formula & space group & case & method & result \\
\hline
CsAgTe & P$\bar{6}$m2 & - & r2SCAN+SOC & calculated direct gap E$_g$,dir 0.827 eV \\
ScPdCuGe2 & I-4m2 & - & SevenNet-l3i5 (machine-learned potential) & bulk modulus B$_0$ 111 GPa \\
Zr$_3$S$_4$Se$_2$ & C2/m & at the lattice parameters of Sn$_3$S$_4$Se$_2$ & r2SCAN+rVV10 & calculated band gap 0.89 eV \\
MgZnSe$_2$ & I$\bar{4}$2d & - & PBEsol+D3 & single-crystal elastic constant C33 75.22 GPa; single-crystal elastic constant C44 27.89 GPa; ν$_{VRH}$ 0.368; longitudinal sound speed in the polycrystalline material 4.493 km s⁻¹; polycrystalline shear wave velocity 2.053 km s⁻¹; Debye temperature derived from elastic moduli 239.9 K \\
Nb2H & C2/m & - & HSE06 & DOS near E$_F$ (about ±0.2 eV) 0.432 states/eV per atom; ⟨v$_F$⟩ 6.279 10⁵ m/s \\
scheelite-type BaWO4 & I41/a & -1% biaxial strain in the (001) plane & PBEsol & strain-induced change in total energy 1.165 meV/atom; direction-averaged in-plane stress σ$_{ip}$ (positive for tension) -1.149 GPa \\
FrLiHgTeSe & C222$_1$ & - & r2SCAN & lattice constant a 6.489 Å; b-axis lattice constant 15.58 Å; lattice constant c 6.456 Å; theoretical density 6.486 g cm⁻³; mean NN distance 2.964 Å \\
LiCoBr$_4$ & I$\bar{4}$ & - & HSE06 & max. atomic spin moment m$_s$ 2.912 μ_B \\